First-principles data

compound, case, functional, remark, result
surface step chd* → cyclo[CH2CHCHCHCHCH]* + H* on the Ir(111) surface carrying 6.8 preadsorbed Cl per nm², "1.03 nm² cell, chd: 1,3-cyclohexadiene", RPBE//rev-vdW-DF2, "the barrier may be too high, as the path starts above the reactants' lowest state; the layer rearranges into a higher form than its reference, and a lower one may exist; the reactant is unbound in this method, so this means little", "E_TS − E_IS, with the adsorbed reactant as initial state 0.73 eV"
NH3* → NH2* + H* on Rh(211) at a MeCp precoverage of 1.7 nm⁻², slab area 1.78 × 10⁻¹⁴ cm² per cell, rev-vdW-DF2, this method missed its lab check on clean surfaces' barriers; the layer has a lower arrangement that the search missed, "E_TS − E_IS, with the adsorbed reactant as initial state 0.95 eV; transition-state energy relative to the separately adsorbed products 1.51 eV"